β-Si$_3$N$_4$(0001) surface with 6.0 NH$_2$/nm² and 6.0 NH/nm², reaction N-H* + HfCl4 → N-HfCl3* + HCl (first ligand exchange), 1.50 nm² supercell by transition-state theory on ωB97M-V//r2SCAN+rVV10 (remark: r2SCAN+rVV10 missed its lab check on barriers; a higher saddle may lie on the way; a lower path may exist; the products lie above the transition state; this method's largest rise lies between other states) → log10 of the rate constant of crossing the barrier in s⁻¹ (from the adsorbed state, 100 °C) 3.7, log10 of the rate constant of crossing the barrier in s⁻¹ (from the adsorbed state, 200 °C) 5.7, log10 of the rate constant of crossing the barrier in s⁻¹ (from the adsorbed state, 300 °C) 6.9, log10 of the rate constant of crossing the barrier in s⁻¹ (from the adsorbed state, 400 °C) 7.9
Ge(111):H (1 H per top Ge), etch step (*Ge)GeF3 + HF(g) + HF(g) → *GeH + GeF4(g) + HF(g) (HF breaking the last Ge-Ge back bond, with a second HF as the proton's relay; once the site has reacted with 2 HF), cell area 1.25 nm² by transition-state theory on r2SCAN+rVV10 (remark: this method missed its lab check on barriers; other bonds change too; the products lie above the transition state) → log10 of the rate constant of crossing the barrier in s⁻¹ (from the adsorbed state, 25 °C) -20.4, log10 of the rate constant of crossing the barrier in s⁻¹ (from the adsorbed state, 250 °C) -6.9, log10 of the rate constant of crossing the barrier in s⁻¹ (from the adsorbed state, 600 °C) 0.3
amorphous SiO2 with 4.1 OH per nm², reaction O-H* + O-WCl5* → (O)2WCl4* + HCl (later ligand exchange; following O-H* + WCl6 → O-WCl5* + HCl; the grafted W is bonded to one O of the surface), 1.45 nm² cell by transition-state theory on ωB97M-V//r2SCAN+rVV10 (remark: r2SCAN+rVV10 missed its lab check on barriers; may be largely strain; one patch of a glass that a learned potential made) → log10 of the rate constant of crossing the barrier in s⁻¹ (100 °C) -12.6, log10 of the rate constant of crossing the barrier in s⁻¹ (200 °C) -7.4, log10 of the rate constant of crossing the barrier in s⁻¹ (300 °C) -4.1, log10 of the rate constant of crossing the barrier in s⁻¹ (400 °C) -1.7
Al(111) clean surface, reaction N2H4 → NHNH2* + H* (dissociative adsorption), 1.10 nm² supercell by transition-state theory on RPBE//r2SCAN+rVV10 (remark: r2SCAN+rVV10 missed its lab check on barriers) → log10 of the rate constant of crossing the barrier in s⁻¹ (from the adsorbed state, 300 °C) 3.7, log10 of the rate constant of crossing the barrier in s⁻¹ (from the adsorbed state, 400 °C) 4.9
InN (10$\bar{1}$0) surface, otherwise clean, reaction Ga(C2H5)3(g) + NH2* → NH(Ga(C2H5)2)* + C2H6(g) (exchange with a surface group; the two bonds swap partners) at a surface In atom, H* on an N next to the site, 1.61 nm² cell by transition-state theory on r2SCAN+rVV10 (remark: not checked against measurements; a higher saddle may lie on the way; other bonds change too; the surface rearranged as it relaxed) → log10 of the rate constant of crossing the barrier in s⁻¹ (from an intermediate, 400 °C) -6.3, log10 of the rate constant of crossing the barrier in s⁻¹ (from an intermediate, 550 °C) -2.7, log10 of the rate constant of crossing the barrier in s⁻¹ (from an intermediate, 700 °C) -0.2
Si(100)-2×1 surface with one OH and one H per dimer and all OH groups aligned on one side of the row, reaction O-H* + AlMe2(OiPr) → O-AlMe(OiPr)* + CH4 (first ligand exchange), cell area 1.18 nm² by transition-state theory on RPBE//r2SCAN+rVV10 (remark: r2SCAN+rVV10 missed its lab check on barriers) → log10 of the rate constant of crossing the barrier in s⁻¹ (from the adsorbed state, 100 °C) 5.9, log10 of the rate constant of crossing the barrier in s⁻¹ (from the adsorbed state, 200 °C) 7.3, log10 of the rate constant of crossing the barrier in s⁻¹ (from the adsorbed state, 300 °C) 8.2
hydroxylated monoclinic-phase HfO$_2$ ($\bar{1}$11), OH site density 2.3 per nm² terminal plus 2.3 per nm² bridging, reaction O-H* + O-Ti(OiPr)3* → (O)2Ti(OiPr)2* + iPrOH (later ligand exchange; following O-H* + Ti(OiPr)4 → O-Ti(OiPr)3* + iPrOH; the grafted Ti is bonded to two O of the surface), 1.31 nm² supercell by transition-state theory on r2SCAN+rVV10 (remark: this method missed its lab check on barriers; a higher saddle may lie on the way; a lower path may exist; the products lie above the transition state) → log10 of the rate constant of crossing the barrier in s⁻¹ (100 °C) -5.6, log10 of the rate constant of crossing the barrier in s⁻¹ (200 °C) -1.8, log10 of the rate constant of crossing the barrier in s⁻¹ (300 °C) 0.7, log10 of the rate constant of crossing the barrier in s⁻¹ (400 °C) 2.4
Mo(110) with 0.9 I per nm² on its terrace, etch step *MoI + *I → MoI2(g) (the Mo is an adatom, and takes I from the terrace), 1.12 nm² cell by transition-state theory on rev-vdW-DF2//r2SCAN+rVV10 (remark: not checked against measurements; a higher saddle may lie on the way; the products lie above the transition state) → log10 of the rate constant of crossing the barrier in s⁻¹ (25 °C) 7.5, log10 of the rate constant of crossing the barrier in s⁻¹ (250 °C) 9.7, log10 of the rate constant of crossing the barrier in s⁻¹ (600 °C) 10.8
InAs (110) surface, otherwise clean, reaction PH2* → PH* + H* (decomposition of an adsorbed fragment; the group's H moves to a surface As atom that is three or more bonds from its site) at two bonded surface atoms (In-PH2 and As-H), 1.57 nm² supercell by transition-state theory on rev-vdW-DF2//r2SCAN+rVV10 (remark: r2SCAN+rVV10 missed its lab check on barriers; the surface rearranged as it relaxed) → log10 of the rate constant of crossing the barrier in s⁻¹ (400 °C) 1.8, log10 of the rate constant of crossing the barrier in s⁻¹ (550 °C) 3.5, log10 of the rate constant of crossing the barrier in s⁻¹ (700 °C) 4.7
fluorinated wurtzite ZnO(10$\bar{1}$0) with 11.9 F/nm², ligand transfer F* + HfCl4 → Cl* + HfFCl3, which hands Cl to a top Zn atom (originally bonded to 4 F and 1 O), 1.34 nm² supercell by transition-state theory on rev-vdW-DF2//r2SCAN+rVV10 (remark: r2SCAN+rVV10 missed its lab check on barriers; a higher saddle may lie on the way; the products lie above the transition state; the saddle may be that of another motion; the surface is metastable, as it has a lower form) → log10 of the rate constant of crossing the barrier in s⁻¹ (from the adsorbed state, 150 °C) 8.2, log10 of the rate constant of crossing the barrier in s⁻¹ (from the adsorbed state, 250 °C) 9.1, log10 of the rate constant of crossing the barrier in s⁻¹ (from the adsorbed state, 350 °C) 9.7
H-terminated (110) face of diamond, reaction H* + H* → H2(g) (recombinative desorption) at two bonded surface atoms (C-H and C-H), 1.07 nm² supercell by transition-state theory on HSE06-D3(BJ)//r2SCAN+rVV10 (remark: r2SCAN+rVV10 missed its lab check on barriers; a spin crossing wasn't calculated; its electronic state is in doubt; the saddle may be that of another motion) → log10 of the rate constant of crossing the barrier in s⁻¹ (700 °C) -5.4, log10 of the rate constant of crossing the barrier in s⁻¹ (900 °C) -1.8, log10 of the rate constant of crossing the barrier in s⁻¹ (1100 °C) 0.8
AlN(10$\bar{1}$0) surface terminated by one NH$_2$ per top-layer Al and one H per top-layer N, reaction N-H* + N-Ta(NH2)4* → (N)2Ta(NH2)3* + NH3 (condensation; following N-H* + TaCl5 → N-TaCl4* + HCl and then N-TaCl4* + NH3 → N-TaCl3(NH2)* + HCl and then N-TaCl3(NH2)* + NH3 → N-TaCl2(NH2)2* + HCl and then N-TaCl2(NH2)2* + NH3 → N-TaCl(NH2)3* + HCl and then N-TaCl(NH2)3* + NH3 → N-Ta(NH2)4* + HCl; the grafted Ta is bonded to one N of the surface), 0.93 nm² supercell by transition-state theory on ωB97M-V//r2SCAN+rVV10 (remark: not checked against measurements; a surface group had already gained or lost an atom, unlike in the equation; the products lie above the transition state; the starting fragment isn't quite the equation's) → log10 of the rate constant of crossing the barrier in s⁻¹ (from an intermediate, 100 °C) 5.2, log10 of the rate constant of crossing the barrier in s⁻¹ (from an intermediate, 200 °C) 6.8, log10 of the rate constant of crossing the barrier in s⁻¹ (from an intermediate, 300 °C) 7.8, log10 of the rate constant of crossing the barrier in s⁻¹ (from an intermediate, 400 °C) 8.6
fluorinated alpha-Al$_2$O$_3$(0001), 10.2 F/nm², ligand transfer F* + AlCl(CH3)2 → CH3* + AlFCl(CH3), which hands CH3 to a top Al atom (originally bonded to 2 O and 2 F; already with 2 CH3 in place of as many F), 1.37 nm² supercell by transition-state theory on HSE06-D3(BJ)//r2SCAN+rVV10 (remark: r2SCAN+rVV10 missed its lab check on barriers; a lower path may exist; the barrier may be largely the molecule's release from another site; the products lie above the transition state; the starting surface has a lower form) → log10 of the rate constant of crossing the barrier in s⁻¹ (from the adsorbed state, 150 °C) -21.8, log10 of the rate constant of crossing the barrier in s⁻¹ (from the adsorbed state, 250 °C) -15.4, log10 of the rate constant of crossing the barrier in s⁻¹ (from the adsorbed state, 350 °C) -11.1
clean GaSb(110), reaction PH2C(CH3)3(g) → PHC(CH3)3* + H* (dissociative adsorption; PHC(CH3)3 goes to the Ga atom and H to the Sb atom) at two bonded surface atoms (bare Ga and bare Sb), 1.58 nm² cell by transition-state theory on HSE06-D3(BJ)//r2SCAN+rVV10 (remark: r2SCAN+rVV10 missed its lab check on barriers) → log10 of the rate constant of crossing the barrier in s⁻¹ (from the adsorbed state, 400 °C) 1.5, log10 of the rate constant of crossing the barrier in s⁻¹ (from the adsorbed state, 550 °C) 3.6, log10 of the rate constant of crossing the barrier in s⁻¹ (from the adsorbed state, 700 °C) 5.1
H-covered Si(001)-2×1, reaction Ga(CH3)3(g) + H* → Ga(CH3)2* + CH4(g) (exchange with a surface group; the two bonds swap partners) at a surface Ge atom next to Si, 2.36 nm² cell by transition-state theory on r2SCAN+rVV10 (remark: not checked against measurements) → log10 of the rate constant of crossing the barrier in s⁻¹ (from the adsorbed state, 800 °C) 8.2, log10 of the rate constant of crossing the barrier in s⁻¹ (from the adsorbed state, 1000 °C) 8.8